Computed values

gaseous TiF2Cl, name: chlorodifluorotitanium | PBE0-D3(BJ)//ωB97X-D3(BJ) (remark: not checked against measurements; a ground state's spin is unsure) | electron affinity E(optimized neutral) − E(optimized anion) 1.41 eV | vertical detachment energy (VDE) of the anion 1.91 eV
gaseous Ru(OSiH2OSiH2OSiH2CH2CH3)Cp(CO)2 | ωB97X-D3(BJ) | μ 4.55 D
reaction 3 Ni(EtCp)2(g) + AlCl3(g) → Ni3Al(s) + 6 cyclo[C(CHCH3)CHCHCHCH](g) + 3/2 H2(g) + 3 HCl(g) | rev-vdW-DF2 (remark: this method missed its lab check, putting depositions too far uphill) | ΔE_elec of reaction 5.56 eV | Gibbs free energy change at 200 °C for gaseous reactants and products each at 1 bar 0.17 eV | Gibbs free energy change at 300 °C for gaseous reactants and products each at 1 bar -0.77 eV | Gibbs free energy change at 400 °C for gaseous reactants and products each at 1 bar -1.72 eV
monolayer H-MoTe2 on a polar monolayer of α-In2Se3-type Ga2S3, 1×1 on 1×1 cells, the polar layer strained to fit, the polar layer's dipole towards H-MoTe2, which lies on its fourfold side | optB86b-vdW (remark: not checked against measurements) | interlayer adhesion energy 22.19 meV/Å^2 | spacing of the atomic planes bounding the van der Waals gap 3.300 Å | out-of-plane electrostatic potential difference Δφ, vacuum above minus below 1.470 V
monoclinic HfO2, C interstitial, net spin 1 μB at charge +1 and 0 μB at charge 0 | HSE06 + one-dimensional multiphonon theory (remark: the host also self-traps holes; from an extrapolated curve; such values missed their lab check badly, and real capture can be far faster) | direct NMP hole capture cross section, 300 K, charge state 0 4.9e-24 cm² | direct NMP hole capture cross section, 450 K, charge state 0 6.2e-23 cm² | Cp (300 K, direct multiphonon capture, defect charge q = 0 before capture) 3.2e-17 cm³/s | Ea of the hole-capture cross-section σp(T) around 300 K (initial charge state q = 0) 0.13 eV
amorphous InGaZnO4 of low density (4.75 g/cm³), O atom (bonded to 2 In and 1 Ga; 2.92 Å from the defect) at an O vacancy holding one H (charge -1; as H on metal; the missing O was bonded to 2 In and 1 Ga; nearest metals Ga at 1.9 Å, In at 2.0 Å, In at 2.2 Å, Zn at 3.3 Å and Zn at 3.4 Å) | LAK on r2SCAN geometries (remark: such values missed their lab check; a learned potential made the glass; the structure isn't a minimum in HSE06; metals trap two of the electrons, and in HSE06 such forms are almost never as stable as charge +1) | ¹⁷O C_Q 4.36 MHz
C1 Nb2 S2 (R-3m, rhombohedral), r2SCAN structure | DFT-PBEsol (remark: without dispersion, so weakly bound layers or chains may lie too far apart) | ⟨vF⟩ 5.71 ×10⁵ m/s
the gas-phase dissociation RuCl(CO)⁻ → RuCl⁻ + CO | ωB97M-V//ωB97X-D3(BJ) (remark: not checked against measurements) | D(0 K) 2.72 eV
hydroxyl-covered (0001) face of alpha-Al2O3 with 15.3 bridged OH groups/nm², band of the O-H stretch of hydrogen-bonded OH bonded to two Al and Hf (the lower in wavenumber of 2 such; one mode per cell) at the reacting site after the step O-HfCl3* + H2O → O-HfCl2(OH)* + HCl (earlier: HfCl4 binds at O-H and loses Cl as HCl), 1.4 nm² cell | DFT-PBEsol (remark: the product may have lower forms) | average bond length for the stretching mode 1.004 Å
chlorinated rutile TiO2(110), with 2.6 terminal Cl and 2.6 bridging Cl per nm², etch step *TiCl + HCl(g) → *TiCl-Cl + H (on 1 O) (HCl splitting its H-Cl bond), 1.15 nm² cell | r2SCAN+rVV10 (remark: not checked against measurements; a higher saddle may lie on the way; includes the strain of a crowded layer; other bonds change too; sensitive to the slab's thickness; the product isn't quite the equation's; the saddle covers only a later part of the step; the saddle covers only part of the step) | energy barrier for the back reaction 0.49 eV
amorphous In-Ga-Zn-O (In:Ga:Zn = 1:3:6), O atom (bonded to 4 Zn; to 3 Zn without the defect; 3.47 Å from the defect) at interstitial H (charge +1; as a hydroxyl; nearest metals Zn at 2.5 Å, Zn at 2.5 Å, In at 2.7 Å, Ga at 2.9 Å and Zn at 3.0 Å) | DFT (r2SCAN) (remark: such values missed their lab check; a learned potential made the glass; the structure isn't a minimum in HSE06) | ¹⁷O C_Q 2.28 MHz | electric field gradient asymmetry parameter 0.42
Cd1 Se1 (P63mc, hexagonal), H interstitial at the (0001) I2 stacking fault, charge +1 | DFT (r2SCAN) (remark: not checked against measurements) | minimum segregation energy over sites in the planar fault, for the side of the polar fault on which the defect has the lower energy, negative if bound to the fault 0.005 eV | dopant segregation energy at the most favorable site near the fault, taken from the side of the polar fault with the lower dopant energy, negative values meaning segregation is favored -0.010 eV
W(C6H6)2(g) + Si2H6(g) → WSi2(s) + 6 C2H2(g) + 3 H2(g) | rev-vdW-DF2 (remark: this method missed its lab check, putting depositions too far uphill) | ΔE_elec of reaction 10.31 eV | Gibbs free energy change at 200 °C for gaseous reactants and products each at 1 bar 4.58 eV | Gibbs free energy change at 300 °C for gaseous reactants and products each at 1 bar 3.52 eV | Gibbs free energy change at 400 °C for gaseous reactants and products each at 1 bar 2.44 eV
Ti2AlN MAX phase | r2SCAN + Boltzmann transport with electron-phonon scattering (remark: this method missed its lab check on Hall coefficients for a constant mean free path) | ordinary RH (B ∥ a, B → 0, 295 K) -2.15 ×10⁻¹⁰ m³/C | RH (ordinary, B → 0, B ∥ c, T = 295 K, negative if electron-like) -1.68 ×10⁻¹⁰ m³/C | 295 K ordinary Hall coeff. (low field, avg. over directions, − for electrons, + for holes) -2.00 ×10⁻¹⁰ m³/C | lattice-scattering-limited Hall mobility at 295 K based on averages over directions 11 cm² V⁻¹ s⁻¹
AlN in the flat-layer P6_3/mmc-type hexagonal structure (planarity imposed), with Zn on 16.7% and Si on 16.7% of cation sites, stress-free, one quasi-random Al32Zn8Si8N48 cell | r2SCAN+rVV10 | effective coordination number around Al 4.4 | average bond length of Al 1.937 Å | effective coordination number around Zn 4.5 | average bond length of Zn 2.049 Å | effective coordination number around Si 4.2 | average bond length of Si 1.817 Å
O solute at the CSL-matched Rh(111)‖Ti(0001) interface, one solute atom per 1.00 nm², matched at 16:13 surface cells, rotated by 13.9°, Ti strained by 1.6% and 1.6% | DFT-PBEsol (remark: the same calculation in r2SCAN missed its lab check; an idealized interface, with no sites tried inside the Ti; a lower structure may exist; the conductor would break within itself first) | ΔW_sep per solute atom (Rice-Wang), solute on the Rh fracture surface, negative for embrittlement 2.27 eV
Nb (Im-3m, cubic), unsupported 0.5-nm-thick nanosheet with (100) faces, made, 3 atomic layers | PBEsol on rescaled r2SCAN geometries | g(EF), electronic density of states per atom at the Fermi level 0.957 states/(eV atom)
decomposition of surface-bound CH3C(O)2CHC(CH3)O to surface-bound CH3C(O)2CHC(CH2)O and hydrogen adatom on Ru(10-15) | r2SCAN+rVV10//rev-vdW-DF2 (remark: not checked against measurements) | reaction energy at infinite separation of the adsorbed species -0.80 eV
gas-phase dissociative ionization e⁻ + SiMe3(dmp) → SiMe3 + dmp⁺ (rearranged) + 2 e⁻, dmp: 3-dimethylaminopropyl | B2GP-PLYP-D3(BJ)//ωB97X-D3(BJ) (remark: not checked against measurements) | reaction threshold energy from thermochemistry at 0 K 8.66 eV
ZnO(0001) (wurtzite, hydroxylated, 5.6 bridging OH/nm²), Zn atom (in C2H5O3Zn; bonded to C, and to 2 O of the surface) of the adsorbed product of the step O-ZnEt* + O3 → O-Zn(CH2CH2-OOOH)* (earlier: ZnEt2 binds at O-H and loses Et as C2H6), coverage 0.92 per nm² | r2SCAN ΔSCF on r2SCAN+rVV10 geometries (remark: its lab check passed, but had no case like this; the slab has an unscreened polarization field; the slab's own field lowers the top's lines by roughly 0.2 eV against the substrate's; the product may have lower forms) | XPS chemical shift of Zn 2p3/2 from the substrate component 0.81 eV | ΔBE_initial(Zn 2p3/2) vs. substrate peak 0.90 eV
dissociative attachment process e + MgCl(SH) → Cl + Mg(SH)⁻ in the gas phase | CCSD(T)//ωB97X-D3(BJ) (remark: not checked against measurements) | reaction threshold energy from thermochemistry at 0 K 3.31 eV
amorphous SiO2 surface with an OH density of 4.1 nm⁻², GaCl3 adsorbed, 1.45 nm² cell | transition-state theory on rev-vdW-DF2//r2SCAN+rVV10 (remark: not checked against measurements; one patch of a glass that a learned potential made; the slab has a lower form) | Arrhenius activation energy for molecular desorption (250 °C) 1.05 eV | log10 of the rate coefficient for molecular desorption in s⁻¹ at 150 °C 4.4 | log10 of the rate coefficient for molecular desorption in s⁻¹ at 250 °C 6.8 | log10 of the rate coefficient for molecular desorption in s⁻¹ at 350 °C 8.4 | log10 of the rate coefficient for molecular desorption in s⁻¹ at 450 °C 9.6
CH2CH(ads) → C2H2(ads) + H(ads) on Si-terminated CoSi2(111) | optB88-vdW//rev-vdW-DF2 (remark: not checked against measurements) | reaction energy at infinite separation of the adsorbed species -0.06 eV
bare α-MoO3(010), ligand transfer O* + Htfac → O-H* + tfac* (tfac = trifluoroacetylacetonate), which hands tfac to a top Mo atom (originally bonded to 6 O), 1.29 nm² cell | transition-state theory on r2SCAN+rVV10 (remark: not checked against measurements; a lower path may exist; the slab may be too thin) | log10 of the rate constant (s⁻¹) from the adsorbed state at 150 °C -3.7 | log10 of the rate constant (s⁻¹) from the adsorbed state at 250 °C -0.7 | log10 of the rate constant (s⁻¹) from the adsorbed state at 350 °C 1.4